Calculations on a neutral native cadmium interstitial in cadmium polonide (CdPo) (space group F-43m, cubic) (Cd-rich limit, 32-atom supercell) with r²SCAN+rVV10 yield an E_form of 1.57 eV.